Simulation summary

DFT-r2SCAN gives monoclinic BaGeO3 [P21] a shear modulus μ of 26 GPa and an elastic modulus of 67 GPa.

DFT-r2SCAN predicts that orthorhombic NbW3Mo2 [Imma] has a shear modulus μ of 129 GPa and an elastic modulus of 336 GPa.

DFT-r2SCAN gives trigonal HfZrGeO6 [P321] a shear modulus μ of 89 GPa and an elastic modulus of 234 GPa.

DFT-r2SCAN predicts that hexagonal Y4Ni17Ru3 [P-62m] has a shear modulus μ of 77 GPa and an elastic modulus of 199 GPa.

DFT-r2SCAN predicts that monoclinic TlScSiSeS3 [P21] has a shear modulus μ of 15 GPa and an elastic modulus of 38 GPa.

DFT-r2SCAN gives hexagonal YNi4Ge [P6222] a shear modulus μ of 68 GPa and an elastic modulus of 178 GPa.

r²SCAN+rVV10 predicts that Mg2Al2Te2SeS2 [P-3m1] has a shear modulus μ of 21 GPa and an elastic modulus of 54 GPa.

DFT-r2SCAN gives orthorhombic MgAlTaWN4 [Pmn21] a shear modulus μ of 234 GPa and an elastic modulus of 556 GPa.

DFT-r2SCAN gives monoclinic ScHf5S8 [C2/m] a shear modulus μ of 55 GPa and an elastic modulus of 140 GPa.

r²SCAN+rVV10 predicts that orthorhombic K4NaInS4 [I222] has a shear modulus μ of 10 GPa and an elastic modulus of 25 GPa.

DFT-r2SCAN gives orthorhombic BiCu3S3 [P212121] a shear modulus μ of 14 GPa and an elastic modulus of 39 GPa.

DFT-r2SCAN predicts that monoclinic Hf2V4Al3C3 [C2/c] has a shear modulus μ of 126 GPa and an elastic modulus of 306 GPa.